Simulation summary

Formula; Method; E_form [eV/atom]
L12 Ir3V; PBEsol; -0.49